DFT results

compound & space group & system & functional & surface energy [J/m²] \\
\hline
Sm3Os4Ge13 & Pm-3n & (110) surface & r2SCAN & 1.2 \\
Sr5Si2N6 & No. 15 & (11-2) facet & r2SCAN & 0.9 \\
Tl2HfO3 & Pnma & (001) surface & r2SCAN+rVV10 & 0.4 \\
LiAgVO3(OH) & No. 4 & (001) facet & r2SCAN+rVV10 & 0.3 \\
Mg3Ni2 & No. 164 & (10-10) facet, ISPIN = 1 & r2SCAN & 1.1 \\
Ga2SeS & No. 186 & (0001) facet & r2SCAN+rVV10 & 0.1 \\
InAlSe2 & No. 15 & (001) facet & r2SCAN+rVV10 & 0.2 \\
pyrochlore Hg2Sb2O7 & - & (211) facet & r2SCAN & 1.3 \\